1. MgZnSiO4 (Imma): r²SCAN enthalpy of formation -2.64 eV atom⁻¹